DFT results

Crystal & Space group & System & Theory & Work function [eV] \\
\hline
Hf4TiC5 & I4/m & (100) surface, 3.6 Å film & rev-vdW-DF2 & 3.9 \\